Simulation summary

compound, symmetry, case, theory, remark, result
hafnium molybdenum vanadium nitride (HfMo2VN4), Cm, -, DFT-PBEsol, -, theoretical density 9.978 g/cm³; average nearest-neighbour interatomic distance 2.096 angstrom; a 20.35 angstrom; lattice parameter b 2.996 angstrom; c-axis lattice parameter 5.227 angstrom; β angle of the conventional unit cell 94.53 deg
Sc2Hg3Sb4, P-43m, +2.4% uniaxial strain along [110], DFT-r2SCAN, -, theoretical density 6.776 g/cm³; average nearest-neighbour interatomic distance 2.857 angstrom; shortest bond length from Sc to its first coordination sphere 2.851 angstrom; longest Sc–X distance (X = first-shell neighbor) 2.874 angstrom; mean transverse strain ε_trans -0.920 %
He, Im-3m, at 1.5 GPa, HSE06+D3, -, theoretical density 0.660 g/cm³
tungsten titanium molybdenum oxide (WTiMo2O8), Cm, -, DFT-r2SCAN, -, theoretical density 6.099 g/cm³; average nearest-neighbour interatomic distance 1.892 angstrom; a 12.66 angstrom; lattice parameter b 3.893 angstrom; c-axis lattice parameter 6.522 angstrom; β angle of the conventional unit cell 110.9 deg
Sr-In-Pb compound Sr2In6Pb, P-3m1, -, DFT-r2SCAN, -, theoretical density 6.703 g/cm³; average nearest-neighbour interatomic distance 3.165 angstrom; a 6.779 angstrom; c-axis lattice parameter 6.670 angstrom; average distance from the Pb site to its 6 nearest neighbors 3.125 angstrom
rubidium chromium selenide (RbCrSe2), R-3m, -, DFT-PBEsol, -, theoretical density 5.138 g/cm³; average nearest-neighbour interatomic distance 2.747 angstrom; a 3.822 angstrom; c-axis lattice parameter 22.65 angstrom; average distance from the Rb site to its 12 nearest neighbors 3.574 angstrom
rhodium silicide (RhSi2), Fm-3m, -, DFT-r2SCAN, -, theoretical density 5.878 g/cm³; average nearest-neighbour interatomic distance 2.444 angstrom; a 5.644 angstrom; average distance from the Si site to its 4 nearest neighbors 2.444 angstrom
Nb-Rh-Cu-Ni compound NbRhCu2Ni2, Imm2, -, DFT-r2SCAN, -, theoretical density 9.905 g/cm³; average nearest-neighbour interatomic distance 2.470 angstrom; a 4.689 angstrom; lattice parameter b 4.732 angstrom; c-axis lattice parameter 6.653 angstrom; average distance from the Nb site to its 16 nearest neighbors 2.792 angstrom
Pd-Au-Al compound PdAuAl2, Fm-3m, -, DFT-r2SCAN, -, theoretical density 9.882 g/cm³; average nearest-neighbour interatomic distance 2.692 angstrom; a 6.216 angstrom; d_min(Au–any atom) 2.692 angstrom
Ba8Cu3Pd3Zn2, P1, -, DFT-r2SCAN, -, theoretical density 5.479 g/cm³; average nearest-neighbour interatomic distance 2.918 angstrom; a 6.484 angstrom; lattice parameter b 6.492 angstrom; c-axis lattice parameter 13.33 angstrom; mean first-shell distance ⟨R⟩ for the Pd site 2.631 angstrom
C4H6AuF6N2P, Pa-3, +2% uniaxial strain along [110], rVV10, -, theoretical density 3.041 g/cm³; average nearest-neighbour interatomic distance 1.346 angstrom; shortest bond length from P to its first coordination sphere 1.647 angstrom; longest P–X distance (X = first-shell neighbor) 1.648 angstrom; mean transverse strain ε_trans -0.412 %
silver manganese telluride (AgMnTe2), R3m, -, DFT-PBEsol, not the ground state, theoretical density 6.845 g/cm³; average nearest-neighbour interatomic distance 2.711 angstrom; a 4.045 angstrom; mean first-shell distance ⟨R⟩ for the Te site 2.764 angstrom
Co3Mn2Pd2Ni, P-4m2, -, DFT-r2SCAN, -, theoretical density 8.913 g/cm³; average nearest-neighbour interatomic distance 2.614 angstrom; a 3.696 angstrom; c-axis lattice parameter 7.611 angstrom; average distance from the Mn site to its 12 nearest neighbors 2.640 angstrom
lanthanum manganese aluminum oxide (La2MnAlO6), R-3, -, DFT-r2SCAN, -, theoretical density 6.586 g/cm³; average nearest-neighbour interatomic distance 2.024 angstrom; a 5.478 angstrom; c-axis lattice parameter 13.26 angstrom; average distance from the Mn site to its 6 nearest neighbors 1.996 angstrom
Au-Sn compound Au3Sn, Pmmn, -, DFT-r2SCAN, -, theoretical density 15.37 g/cm³; average nearest-neighbour interatomic distance 2.901 angstrom; a 5.163 angstrom; lattice parameter b 5.894 angstrom; c-axis lattice parameter 5.038 angstrom; average distance from the Au site to its 12 nearest neighbors 3.008 angstrom
tin carbide (Sn2C3), Imma, -, r2SCAN+D3(BJ), -, theoretical density 4.693 g/cm³; average nearest-neighbour interatomic distance 1.944 angstrom; a 2.656 angstrom; lattice parameter b 29.86 angstrom; c-axis lattice parameter 4.881 angstrom; mean first-shell distance ⟨R⟩ for the Sn site 2.656 angstrom
iridium palladium nickel silicide (IrPd2NiSi4), Pm, -, DFT-r2SCAN, -, theoretical density 8.553 g/cm³; average nearest-neighbour interatomic distance 2.366 angstrom; a 8.106 angstrom; lattice parameter b 3.407 angstrom; c-axis lattice parameter 8.137 angstrom; β angle of the conventional unit cell 95.41 deg
cesium tantalum chloride (CsTaCl6), F-43m, -, DFT-HSE06, -, theoretical density 2.923 g/cm³; average nearest-neighbour interatomic distance 2.532 angstrom; average distance from the Ta site to its 6 nearest neighbors 2.356 angstrom
lutetium tungsten carbide (Lu2W2C3), C2/m, -, DFT-r2SCAN, -, theoretical density 12.70 g/cm³; average nearest-neighbour interatomic distance 2.139 angstrom; a 11.24 angstrom; lattice parameter b 3.324 angstrom; c-axis lattice parameter 5.579 angstrom; β angle of the conventional unit cell 109.0 deg
Cu3W13, Amm2, -, DFT-r2SCAN, -, theoretical density 17.52 g/cm³; average nearest-neighbour interatomic distance 2.671 angstrom; a 6.327 angstrom; lattice parameter b 8.784 angstrom; c-axis lattice parameter 8.801 angstrom; mean first-shell distance ⟨R⟩ for the W site 2.832 angstrom
monoclinic Ba2BiTaO6, -, -, DFT-PBEsol, -, theoretical density 8.086 g/cm³; average nearest-neighbour interatomic distance 2.167 angstrom; a 10.42 angstrom; lattice parameter b 6.019 angstrom; c-axis lattice parameter 6.099 angstrom; β angle of the conventional unit cell 125.2 deg
strontium silver antimonide (SrAg4Sb4), I4/m, -, DFT-PBEsol, -, theoretical density 6.760 g/cm³; average nearest-neighbour interatomic distance 2.721 angstrom; a 9.656 angstrom; c-axis lattice parameter 5.302 angstrom; average distance from the Ag site to its 4 nearest neighbors 2.743 angstrom
Ag1 Al1 O4 Si1, I-4, -, DFT-r2SCAN, -, theoretical density 3.942 g/cm³; average nearest-neighbour interatomic distance 1.749 angstrom; a 4.993 angstrom; c-axis lattice parameter 23.01 angstrom; average distance from the Si site to its 4 nearest neighbors 1.628 angstrom
pyrochlore Ca2Ta2O7, -, +1% biaxial strain in the (001) plane, DFT-HSE06, -, theoretical density 6.385 g/cm³; average nearest-neighbour interatomic distance 2.057 angstrom; shortest bond length from Ta to its first coordination sphere 1.975 angstrom; longest Ta–X distance (X = first-shell neighbor) 1.985 angstrom; lattice strain perpendicular to the (001) planes -0.693 %